Simulation summary

Crystal	Space group	Method	Remark	Result
HfPd	P4/nmm	PBEsol+SOC	-	mean atomic volume 18 Å3/atom
rhombohedral Ca<sub>2</sub>CuPd<sub>3</sub>	R-3m, #166	DFT (PBEsol)	-	density of states within about 0.2 eV of the Fermi energy 0.412 states/eV per atom; G<sub>Hill</sub> 42.67 GPa; polycrystalline Young's modulus (Hill) 112.3 GPa; c<sub>11</sub> 170.9 GPa; c<sub>12</sub> 73.08 GPa; c<sub>13</sub> 64.29 GPa
tetragonal Ca<sub>4</sub>ClSbTe<sub>2</sub>	I4/mmm, #139	DFT (PBEsol)	-	θ<sub>D</sub>^el 255.9 K
Mg2Hg3Zn3S8	P3m1	r2SCAN+D3(BJ)	doubtful: it includes the strain energy of another functional's geometry	E<sub>f</sub> -0.9 eV/atom